Calculated properties

Within r2SCAN+rVV10, the etch step HBr(g) → Br (on 3 Y) + H (on 1 O) (HBr splitting its H-Br bond, starting over Y and O) on bare bixbyite Y2O3(111) (1.94 nm² cell) (remark: not checked against measurements) is found to have a ΔE (separated reactants → product) of -3.65 eV.

Within scalar-relativistic PBE0, the Se–In pair (neutral atoms, isolated) (lowest electronic state found, head-on collision, by centre-of-mass energy) (remark: not checked against measurements) is found to have a distance of closest approach at 1 eV of 1.860 angstrom, a distance of closest approach at 3 eV of 1.783 angstrom, a distance of closest approach at 10 eV of 1.621 angstrom, a distance of closest approach at 30 eV of 1.404 angstrom, a distance of closest approach at 100 eV of 1.134 angstrom and a distance of closest approach at 300 eV of 0.903 angstrom.

An inhibitor layer of 3-hexyne (bound by hexyne + H* → C6H11*) on amorphous TiO2 with 4.1 OH per 100 Å² of surface (1.46 nm² cell) was studied in HSE06-D3(BJ)//r2SCAN+rVV10 (remark: r2SCAN+rVV10 missed its lab check on layers' densities and losses; one patch of a glass that a learned potential made; sensitive to the site), where its coverage at saturation, defined by site exhaustion or by further molecules gaining over 0.7 eV less than the first equals 2.7 molecules per nm².

interstitial hydrogen in amorphous indium gallium zinc oxide (In:Ga:Zn = 10:1:1) (177-atom sample no. 3, Fermi level at the conduction band minimum, against ½H2) was studied in DFT-r2SCAN (remark: a learned potential made the glass; not checked against measurements), where its formation energy at the most stable site in charge state +1 equals -1.75 eV and its minimum E_form over sites (q = -1, non-hydride structures omitted at q = -1) equals 0.91 eV.